Task: estimate the hybrid DFT (HSE06) result for a S dopant on a Te site in rock-salt SnTe [Fm-3m] (1 out of 16) (remark: doubtful: the cells may differ in a second way, such as a distortion that only some of them made, so their differences needn't come from the stated change).
Answer: ΔE_sub -0.07 eV

Task: estimate the DFT (r2SCAN) result for a Ga dopant on a Sn site in SnRh3 [I4/mmm] (1 out of 8).
Answer: ΔE_sub -0.26 eV

Q: What does vdW-DF give for S substituting for O (site 1 of 3) in MgLa2HfO6 [P21/c] (1 in 24) (remark: doubtful: it includes the strain energy of another functional's geometry)?
A: The ΔE_sub is 3.92 eV.

Q: What does hybrid DFT (HSE06) give for an Al dopant on a Sn site in SnGeSe3 [P-31m] (1 out of 6) (remark: doubtful: it includes the strain energy of another functional's geometry)?
A: The ΔE_sub is -1.52 eV.